Simulation summary

[PBE0-D3(BJ)//ωB97X-D3(BJ)] gas-phase reaction HfCp2Cl2 + Si(NH2)4 → Hf(NHSi(NH2)3)CpCl2 + CpH, second reactant: a molecular model of an amino group; surface modeled: silicon nitride (remark: not checked against measurements; the new group bends back onto the metal, which a surface may not allow): Δ_rH(298 K) = 8.5 kJ mol⁻¹
[r2SCAN-D4//ωB97X-D3(BJ)] gas-phase dissociation Co(EtCp)2 → Co(EtCp) + EtCp (remark: not checked against measurements): bond strength (BDE, 0 K) = 4.05 eV
[ωB97M-V/SMD//B3LYP-D4] germanium–hydrogen bond cleavage by HF in aqueous media for germanium modeled as a GeH(GeH3)(OH)–H cluster, 1 M etchant, +3 explicit H2O, direct reaction, no adduct formed (remark: this method missed its lab check): G(reactant complex) − G(separated reactants) at 25 °C = 19.3 kJ mol⁻¹, relative Gibbs free energy of the TS for Ge–F formation, Ge–H cleavage and 4 H transfers at 25 °C (separated reactants = 0) = 124.6 kJ mol⁻¹, Gibbs free energy change from the separated reactants to the product complex at 25 °C = -14.1 kJ mol⁻¹
[B2GP-PLYP-D3(BJ)//ωB97X-D3(BJ)] gas-phase reaction e + (AlI3)2 → AlI3 + AlI3⁻ (dissociative attachment) (remark: not checked against measurements): 0 K thermochemical limit for the reaction = -0.47 eV